Hf<sub>2</sub>FePb (Cmcm) | MACE-MPA-0 (machine-learned potential) | bulk modulus K: 95 GPa
CBr<sub>2</sub>OS (P2<sub>1</sub>/c) | HSE06+D3(BJ) | bulk modulus K: 8 GPa
BaAl<sub>2</sub>Hf<sub>2</sub>O<sub>8</sub> (P-3) | r2SCAN | bulk modulus K: 73 GPa
RbKBa2P2 (P-4m2) | HSE06 | bulk modulus K: 25 GPa
Ni<sub>2</sub>CuSn (Pmmn) | PET-OMat-S (machine-learned potential) | bulk modulus K: 150 GPa
MgSc2Fe (P4/mmm) | HSE12s | bulk modulus K: 73 GPa
La2Ir4GeSn3 (P-4m2) | PET-MAD-S 1.6 (machine-learned potential) | bulk modulus K: 122 GPa
niobium diboride (P6/mmm), on the lattice of WB2 | HSE06 | bulk modulus K: 370 GPa
Ti<sub>2</sub>ZnN MAX phase | r2SCAN | bulk modulus K: 151 GPa
TaRuPd<sub>4</sub> (F-43m) | PBEsol | bulk modulus K: 230 GPa
CoRhAl<sub>5</sub> (R3m) | PET-OMat-S (machine-learned potential) | bulk modulus K: 111 GPa
Hf<sub>6</sub>MoCu (Pmmm), on the lattice of Ti6MoCu | PBEsol | bulk modulus K: 255 GPa
Nb<sub>2</sub>MoGe<sub>2</sub> (P4/mbm) | HSE06 | bulk modulus K: 208 GPa
Nb<sub>2</sub>MnPd<sub>9</sub> (P4/mmm) | r2SCAN | bulk modulus K: 192 GPa
Cu3Fe2Co (Pm) | PET-OMat-S (machine-learned potential) | bulk modulus K: 148 GPa
LiAgGa<sub>2</sub>Se<sub>4</sub> (I-4) | PBEsol | bulk modulus K: 48 GPa
SrCaNI (P-3m1) | PET-OMat-S (machine-learned potential) | bulk modulus K: 45 GPa
RuGa<sub>2</sub>Al<sub>6</sub> (P-62m) | MACE-MPA-0 (machine-learned potential) | bulk modulus K: 93 GPa
Ti<sub>4</sub>Ni<sub>2</sub>Si<sub>3</sub>Ge (Amm2) | MACE-MPA-0 (machine-learned potential) | bulk modulus K: 162 GPa
MnFe<sub>2</sub>Al (F-43m) | SevenNet-0 (machine-learned potential) (remark: not the ground state) | bulk modulus K: 111 GPa
MnCd<sub>2</sub> (P4/mmm) | r2SCAN (remark: not the ground state) | bulk modulus K: 54 GPa
InGa<sub>4</sub>P<sub>2</sub>Bi<sub>3</sub> (Imm2) | PET-MAD-S 1.6 (machine-learned potential) | bulk modulus K: 47 GPa
Mn2Ga2Si (P-3m1) | PET-OMat-S (machine-learned potential) | bulk modulus K: 106 GPa
ZrTi5AlAs2 (Amm2) | PET-MAD-S 1.6 (machine-learned potential) | bulk modulus K: 130 GPa
Al<sub>5</sub>Sc<sub>3</sub> (Cmmm) | PBEsol | bulk modulus K: 84 GPa
Ag<sub>5</sub>Zn<sub>3</sub> (P4/mmm) | PET-MAD-S 1.6 (machine-learned potential) | bulk modulus K: 84 GPa
CaCoNiSi<sub>2</sub> (I-4m2) | r2SCAN | bulk modulus K: 116 GPa
Nb<sub>2</sub>Co<sub>3</sub>Al<sub>3</sub> (P4mm) | MACE-MPA-0 (machine-learned potential) | bulk modulus K: 157 GPa
Zr<sub>3</sub>TiO<sub>8</sub> (Cmmm) | PBEsol | bulk modulus K: 214 GPa
CuCoSe<sub>2</sub> (P-4m2) | rVV10 (remark: not the ground state) | bulk modulus K: 31 GPa
Hf<sub>4</sub>CdC<sub>2</sub>As (P-6m2) | MACE-MPA-0 (machine-learned potential) | bulk modulus K: 128 GPa
Ti2ScN (R3m) | MACE-MPA-0 (machine-learned potential) | bulk modulus K: 131 GPa